Simulation summary

## OH-terminated α-cristobalite SiO2(101) with 4.9 single Si-OH groups per nm², band of the Sn-O stretch of OH bonded to Hf and Sn (one mode per cell) at the reacting site after the step Sn-O-H* + HfCl4 → Sn-O-HfCl3* + HCl (earlier: SnCl4 binds at O-H and loses Cl as HCl, then H2O replaces the grafted group's Cl with OH, releasing HCl (three times)), 1.6 nm² cell
rev-vdW-DF2 results
remark: such values missed their lab check in r2SCAN+rVV10; the product may have lower forms; less sure, as it couples to atoms that were held
harmonic frequency ω: 487 cm^-1

## pristine Ru(0001) slab, band of the C-C stretch of CH3 bonded to C (2 modes per cell) at the reacting site before the step ZnEt* → Zn* + Et* (earlier: ZnEt2 dissociates at its bond to Et), 1.0 nm² cell
r2SCAN+rVV10 results
remark: such values missed their lab check in r2SCAN+rVV10
harmonic vibrational frequency (intensity-weighted average): 993 cm^-1

## wurtzite GaN (P63mc), Be–S defect pair (BeGa–SN), charge 0, Cs symmetry, local vibrational mode: the highest of 5, in a phonon gap
HSE06 at r2SCAN's lattice results
remark: its lab check passed, but had no case like this
harmonic frequency ω: 470 cm^-1

## pristine Ir(111) slab, band of the antisymmetric C-H stretch of CH2 bonded to C and Ir (one mode per cell) at the reacting site after the step Pt(MeCp)Me3 → C9H15Pt* + H* (Pt(MeCp)Me3 dissociates at a C-H bond of the ring's methyl), 1.0 nm² cell
PBEsol results
remark: such values missed their lab check in r2SCAN+rVV10; the product may have lower forms
harmonic frequency ω: 3067 cm^-1

## pristine Al(111) slab, gain peak (mostly the symmetric C-H stretch of CH3 bonded to Si) in the infrared difference spectrum (after less before, reacting groups only, field normal to the surface, 20 cm-1 line width) of the step SiMe3(NMe2) → SiMe3* + NMe2*, 1.1 nm² cell
r2SCAN+rVV10 results
remark: such values missed their lab check in r2SCAN+rVV10; the product may have lower forms
harmonic frequency ω: 3001 cm^-1

## monoclinic ZrO2 (P21/c), N on O's site next to Si on Zr's site, charge +2, at a 3-fold site of O, C1 symmetry, local vibrational mode: the only one, mainly a stretch of O-N
RPBE at r2SCAN's lattice results
remark: its lab check passed, but had no case like this
harmonic frequency ω: 1039 cm^-1

## B4 ZnO, N–S defect pair (NO–SO), charge -1, C1 symmetry, local vibrational mode: the highest of 4
r2SCAN results
remark: its lab check passed, but had no case like this
harmonic frequency ω: 668 cm^-1
harmonic LVM frequency (defect nitrogen as ¹⁵N instead of ¹⁴N): 649 cm^-1

## pristine W(110) slab, band of the C-H stretch of CH bonded to two C and three W (one mode per cell) at the reacting site after the step RuCp2 → Ru(C5H5)* + C5H5*, 1.1 nm² cell
rev-vdW-DF2 results
remark: such values missed their lab check in r2SCAN+rVV10; the product may have lower forms
harmonic frequency ω: 2828 cm^-1

## zinc blende GaAs (F-43m), Si–vacancy defect pair (SiGa–VGa), charge -2, Cs symmetry, local vibrational mode: the 2nd highest of 3
r2SCAN results
harmonic frequency ω: 355 cm^-1
harmonic mode frequency ω (64-site supercell, Brillouin zone sampled at one point): 357 cm^-1
ω_harm (defect ²⁸Si → ³⁰Si): 345 cm^-1

## otherwise Cl-terminated Ge(001)-2×1, band of the antisymmetric Si-H stretch of SiH3 bonded to Ge (2 modes per cell) at the reacting site after the step SiH4(g) → SiH3* + H* (at the two atoms of one dimer (bare Ge and bare Ge)), 2.6 nm² cell
rev-vdW-DF2 results
remark: the product may have lower forms
harmonic vibrational frequency (intensity-weighted average): 2192 cm^-1

## otherwise H-terminated Si(001)-2×1, gain peak (mostly the Si-H stretch of SiH3 bonded to C) in the infrared difference spectrum (after less before, reacting groups only, field normal to the surface, 20 cm-1 line width) of the step Si2H6(g) → SiH3* + SiH3* (at the two atoms of one dimer (bare Si and bare C)), 2.4 nm² cell
r2SCAN+rVV10 results
remark: the product may have lower forms
harmonic frequency ω: 2212 cm^-1

## amorphous InGaZnO4 with 6.9 OH per nm², band of the symmetric N-C stretch of CH2 bonded to C and N (mixed with the C-C stretch of CH3 bonded to C; rock of CH3 bonded to C; the higher in wavenumber of 2 such; one mode per cell) at the reacting site before the step O-H* + O-SiH2(NEt2)* → (O)2SiH2* + HNEt2 (earlier: SiH2(NEt2)2 binds at O-H and loses NEt2 as HNEt2), 1.2 nm² cell
PBEsol results
remark: such values missed their lab check in r2SCAN+rVV10; one small patch, and a learned potential made the glass
harmonic frequency ω: 1016 cm^-1